Calculated properties

| Formula | Symmetry | System | Theory | Remark | Result | experimental value |
|---|---|---|---|---|---|---|
| fluorite-type PtAl2 | Fm-3m | neutral Al-on-Pt antisite, 48-atom cell | PBEsol | - | density of electronic states g(E) within roughly 0.4 eV on either side of the Fermi level 0.368 states/eV per atom | - |
| ordered Sn0.125Ge0.875 | P-43m | - | r²SCAN | - | density of electronic states g(E) within roughly 0.4 eV on either side of the Fermi level 0.039 states/eV per atom | - |
| In3B2AlSb6 | P2 | Ge substituting for Sb (next to 1 B), 1 in 12 | PBEsol | doubtful | density of electronic states g(E) within roughly 0.4 eV on either side of the Fermi level 0.180 states/eV per atom | - |
| Zr3TaC4 | R-3m | - | PBE | - | density of electronic states g(E) within roughly 0.4 eV on either side of the Fermi level 0.227 states/eV per atom | - |
| ZrTaAlC | P-6m2 | - | SCAN | - | density of electronic states g(E) within roughly 0.4 eV on either side of the Fermi level 0.331 states/eV per atom | - |
| Ta3NbSi4C8 | P3m1 | - | SCAN | - | density of electronic states g(E) within roughly 0.4 eV on either side of the Fermi level 0.220 states/eV per atom | - |
| Hf5ZrN6 | P-6m2 | B incorporated on the N sublattice (B(N)) (site 1 of 3), 5.56% B substitution | PBEsol | - | density of electronic states g(E) within roughly 0.4 eV on either side of the Fermi level 0.248 states/eV per atom | - |
| ZnGeAs2 | R3m | - | revPBE+D3(BJ) | - | density of electronic states g(E) within roughly 0.4 eV on either side of the Fermi level 0.169 states/eV per atom | - |
| Nb2W2S3Se5 | P3m1 | neutral S vacancy (V(S)) (site 3 of 3), supercell of 36 atoms | rev-vdW-DF2 | doubtful | density of electronic states g(E) within roughly 0.4 eV on either side of the Fermi level 0.387 states/eV per atom | - |
| NbW2S6 | - | neutral S vacancy (V(S)) (next to 1 Nb and 2 W) in a sheet, supercell of 27 atoms | GFN1-xTB (tight binding) | - | density of electronic states g(E) within roughly 0.4 eV on either side of the Fermi level 0.561 states/eV per atom | - |
| Hf3NbN4 | Pm-3m | - | AM05 | - | density of electronic states g(E) within roughly 0.4 eV on either side of the Fermi level 0.398 states/eV per atom | - |
| B2 ScCu | - | W incorporated on the Sc sublattice (W(Sc)), site fraction 1/16 | PBE | - | density of electronic states g(E) within roughly 0.4 eV on either side of the Fermi level 0.878 states/eV per atom | - |
| Au4PbBi | I-4m2 | Sb substituting for Bi, under -0.8% of biaxial strain in the (001) plane, 1 in 4 | PBE | - | density of electronic states g(E) within roughly 0.4 eV on either side of the Fermi level 0.335 states/eV per atom | - |
| ordered Ta0.5Nb0.5P | P-6m2 | Hf incorporated on the Ta sublattice (Hf(Ta)), site fraction 1/9 | rSCAN | - | density of electronic states g(E) within roughly 0.4 eV on either side of the Fermi level 0.264 states/eV per atom | - |
| Ni | - | Zn substitutional (Zn(Ni)), site fraction 1/27 | PBE | - | density of electronic states g(E) within roughly 0.4 eV on either side of the Fermi level 1.440 states/eV per atom; spin polarization P close to the Fermi level -63.56 %; maximum atom-resolved spin moment 0.670 μB | - |
| Cu2GaBi | P-6m2 | Pb substituting for Bi, 1 in 8 | PBEsol | doubtful | density of electronic states g(E) within roughly 0.4 eV on either side of the Fermi level 0.298 states/eV per atom | - |
| CoNi3 | I4/mmm | - | PBEsol | - | density of electronic states g(E) within roughly 0.4 eV on either side of the Fermi level 1.320 states/eV per atom; spin polarization P close to the Fermi level -65.95 %; maximum atom-resolved spin moment 1.703 μB | CoNi3 (Fm-3m): ordered moment = 1.9 μB (for Co, neutron diffraction) |
| TiNbO4 | Cmmm | - | LAK | doubtful | density of electronic states g(E) within roughly 0.4 eV on either side of the Fermi level 0.454 states/eV per atom | - |
| hexagonal ZrRuP | - | - | rSCAN | - | density of electronic states g(E) within roughly 0.4 eV on either side of the Fermi level 0.488 states/eV per atom | - |
| BaPbRuSnO6 | I-4 | - | PBE | - | density of electronic states g(E) within roughly 0.4 eV on either side of the Fermi level 0.364 states/eV per atom; spin polarization P close to the Fermi level -74.69 %; maximum atom-resolved spin moment 1.383 μB | - |
| AgAl5 | C2/m | In incorporated on the Al sublattice (In(Al)) (next to 2 Ag and 10 Al), site fraction 1/30 | PBEsol | - | density of electronic states g(E) within roughly 0.4 eV on either side of the Fermi level 0.360 states/eV per atom | - |
| NbW3S3Se5 | Pm | - | LDA+SOC | - | density of electronic states g(E) within roughly 0.4 eV on either side of the Fermi level 0.251 states/eV per atom | - |
| PtPdNi2SiGe3 | Pm | - | SCAN | - | density of electronic states g(E) within roughly 0.4 eV on either side of the Fermi level 0.265 states/eV per atom | - |
| Ta3Pb | Pm-3n | Nb substituting for Ta, 16.7% Nb | revTPSS | doubtful | density of electronic states g(E) within roughly 0.4 eV on either side of the Fermi level 0.898 states/eV per atom | - |